DFT results

Crystal; Space group; Theory; Reflectance at 450 nm [%]; Reflectance at 550 nm [%]; Reflectance at 633 nm [%]; Reflectance at 650 nm [%]
MgIr3; #44; DFT-r2SCAN; 63; 62; 64; 65
MnGeON; P4/nmm; r²SCAN+rVV10; 34; 32; 28; 27
LaPd6Al4; P-6m2; DFT-r2SCAN; 51; 48; 52; 54
La5IrIn2; #55; DFT-r2SCAN; 44; 54; 55; 55
Re3P4; #12; DFT-r2SCAN; 43; 44; 45; 45
Ba2CaCu2; P4/mbm; DFT-r2SCAN; 47; 52; 59; 62
Y4PtIn; #216; DFT-r2SCAN; 56; 55; 48; 48
EuYIn2; #123; DFT-r2SCAN; 62; 62; 56; 56
Sc2PdPt9; #123; DFT-r2SCAN; 58; 61; 57; 58
LiAc2Pt4Si3; #115; DFT-r2SCAN; 39; 48; 50; 49
VWMo6; #123; DFT-r2SCAN; 58; 58; 61; 62
Ba3ZnTe2O9; #164; DFT-r2SCAN; 10; 11; 10; 12